Task: estimate the r²SCAN result for the SnCdSr (10-11) surface (space group #189).
Answer: surface energy γ 0.71 J m⁻²

Q: What does r²SCAN give for the In2PtPd (10-10) surface (space group #164)?
A: The surface energy γ is 0.92 J m⁻².

Q: What does r²SCAN give for the Mo4W2LiNa3Se8 (111) surface (space group #2)?
A: The surface energy γ is 0.46 J m⁻².

Q: What does r²SCAN give for the Nb4Hf3Sr2Ba2O15 (001) surface (space group #123)?
A: The surface energy γ is 1.10 J m⁻².

Q: What does r2SCAN+rVV10 give for the AlTbCaTe4 (121) surface (space group #62)?
A: The surface energy γ is 0.54 J m⁻².

Task: estimate the r²SCAN result for the NiP (100) surface (space group #36) (no spin).
Answer: surface energy γ 0.88 J m⁻²

Task: estimate the r²SCAN result for the Mo7TaGe4Si12 (110) surface (space group #139).
Answer: surface energy γ 2.16 J m⁻²

Task: estimate the r2SCAN+rVV10 result for the CrRb3Se4 (101) surface (space group #62).
Answer: surface energy γ 0.33 J m⁻²